Simulation summary

At the r2SCAN meta-GGA level, Na6MgCH4I8 (Imm2) shows a volume per atom of 28.9 Å³ per atom.